First-principles data

Q: What does PBE0-D3(BJ)//ωB97X-D3(BJ) give for dissociative electron ionisation of an isolated ZrCl₂I molecule giving neutral ZrCl₂, I⁺ and 2 outgoing electrons (remark: not checked against measurements; includes a large, rough spin-orbit shift)?
A: The thermodynamic threshold energy at 0 K is 14.13 eV.

Task: estimate the CCSD(T)//ωB97X-D3(BJ) result for the gas-phase dissociative ionization e⁻ + MnMe(CO) → Mn(CO)⁺ + CH3 + 2 e⁻ (remark: not checked against measurements; spin-contaminated; a structure keeps a stray imaginary mode).
Answer: thermodynamic threshold energy at 0 K 8.79 eV